Calculated properties

At the HSE06@PBE level, a sheet of WS2 (+2% uniaxial strain in its plane, at right angles to a shortest lattice vector, other dimensions held) shows a computed lowest direct band-gap energy E_dir of 2.327 eV. According to rSCAN, AuBSe2 in #156 (-3% biaxial strain in the (0001) plane) has a DOS near E_F (about ±0.2 eV) of 0.213 states/eV per atom. At the AM05 level, Pb2SnTiO6 in #160 (remark: doubtful: it includes the strain energy of another functional's geometry) shows an E − E(P21/c) of -1.86 meV/atom. According to DFT (PBEsol), BaPbZr2O6 in #63 (remark: doubtful: it includes the strain energy of another functional's geometry) has a heat of formation of -2.95 eV per atom. At the DFT (PBEsol) level, NbZr2N3 in #164 (on the lattice of HfZr2N3) shows a DOS near E_F (about ±0.2 eV) of 0.388 states/eV per atom, a ħω_p (directional average) of 7.838 eV, a ħω_p,ab of 7.989 eV, a Drude ħω_p (c-axis component) of 7.526 eV, a ρ × λ (directional average) of 7.209 10⁻¹⁶ Ω m² and a basal-plane resistivity scaling figure of merit (ρ_0λ) of 6.785 10⁻¹⁶ Ω m². At the WC level, RbO in #216 shows a V/N of 29.9 Å³/atom. At the DFT (LDA) level, LaH2F in P6/mmm (+0.8% uniaxial strain along [11-20]) shows a ΔE vs. the undeformed cell of 0.362 meV/atom and an axial stress under uniaxial loading (tensile positive) of 0.866 GPa. According to r2SCAN+D3(BJ), ordered In0.5Ga0.5Se in #156 has an a of 3.880 Å, a c of 33.12 Å, a crystal density of 5.268 g cm⁻³, an average nearest-neighbour interatomic distance of 2.547 Å, a distance from selenium to the closest atom in its first coordination shell of 2.494 Å and a d_max from Se to its first coordination shell of 2.613 Å. According to BLYP, NbCu in #187 has a DOS near E_F (about ±0.2 eV) of 0.884 states/eV per atom and a Fermi velocity averaged over the Fermi surface of 4.871 10⁵ m/s. According to DFT (LDA), CdZn2PSb in #99 has a DOS near E_F (about ±0.2 eV) of 0.329 states/eV per atom. According to MACE-MPA-0 (machine-learned potential), Zn2HgS2Se in #156 has a heat of formation of -0.53 eV per atom. According to WC, cubic PbTiO3 has a computed lowest direct band-gap energy E_dir of 1.594 eV. According to DFT (LDA), CdGe2Cl6 in #164 has a V/N of 23.5 Å³/atom. At the DFT (PBEsol) level, ordered Mg0.2Hg0.8S in #119 shows a G_Hill of 16.01 GPa, a Young's modulus E in the Hill approximation of 44.06 GPa, a C11 of 88.11 GPa, a C12 of 38.94 GPa, a C13 of 53.41 GPa and a C33 of 67.97 GPa. According to DFT (PBE), Ag3NbO4 in #15 has a crystal density of 6.136 g cm⁻³, an average nearest-neighbour interatomic distance of 1.983 Å, an a of 10.63 Å, a b lattice parameter of 5.105 Å, a c of 10.78 Å and a cell angle beta (conventional cell) of 117.3 °. According to DFT (LDA), ScAl3C3 in #194 (+2.25% biaxial strain in the (0001) plane) has a lowest optical-branch frequency at the BZ center (negative for an imaginary mode) of -59.53 cm-1.